Calculated properties

compound  space group  functional  remark  energy of mixing from AlP and AlSb in the F-43m structure [meV/atom]
Al2SbP  P-4m2  HSE06 hybrid DFT  doubtful: it includes the strain energy of another functional's geometry  75.00